Y8Ge3I8 (R-3m) / DFT-PBE / density: 4.61 g/cm³ / energy relative to the most stable decomposition products: 21 meV atom⁻¹ / E_coh: 4.09 eV per atom / N(EF): 0.58 per eV per atom
MnBa3O4 (R-3c) / r²SCAN+rVV10 / magnetic moment per atom: 0.00 μ_B/atom
Ni9Fe3Li2Si4P3 (P-6) / DFT-r2SCAN / maximum local magnetic moment: 2.43 μB / μ_0M_s: 0.00 T / absolute spin polarisation at the Fermi level: 0.0 % / min(E_non-FM) − EFM: -9 meV per magnetic atom
TlBCl4 (P-1), compare: structure / PBE against the same structure / PBE energy relative to the lower-energy structure reported in the trial: 38 meV atom⁻¹
Pt3Ge (P4/mbm) / DFT-PBE / magnetic moment per atom: 0.00 μ_B/atom
Rh2MnCaO6 (P6_3/mcm) / r²SCAN+U / theoretical smallest direct gap: 1.29 eV
Tl3La10I4 (P31m) / DFT-r2SCAN / maximum local magnetic moment: 0.21 μB / μ_0M_s: 0.05 T / absolute spin polarisation at the Fermi level: 5 % / min(E_non-FM) − EFM: 5 meV per magnetic atom
HgCdSe2 (C2/c) / r²SCAN+rVV10 / enthalpy of formation: -0.47 eV per atom
NiGa (P213) / DFT-PBE / modulus of rigidity (G): 61.3 GPa / Young's modulus of elasticity: 161 GPa
EuIF (P4/nmm) / DFT-r2SCAN / density: 6.06 g/cm³ / energy relative to the most stable decomposition products: -60 meV atom⁻¹ / E_coh: 4.48 eV per atom
OsZr5C3 (P4/mmm) / DFT-r2SCAN / density: 8.17 g/cm³ / energy relative to the most stable decomposition products: 23 meV atom⁻¹ / E_coh: 7.42 eV per atom / N(EF): 0.40 per eV per atom
FeTiO5P (C2/m) / r²SCAN+U / density: 3.83 g/cm³
NiFeTa4B4 (P4/mnc) / DFT-r2SCAN / density: 13.09 g/cm³ / E_coh: 7.29 eV per atom / N(EF): 0.357 per eV per atom
Ba(OH)2·H2O (Pm) / r²SCAN+rVV10 / theoretical band-gap energy: 4.62 eV
CdRbP7 (P-3) / DFT-r2SCAN / density: 2.71 g/cm³ / E_coh: 3.09 eV per atom
rock salt magnesium sulphide (Fm-3m) / r²SCAN+rVV10 / magnetic moment per atom: 0.00 μ_B/atom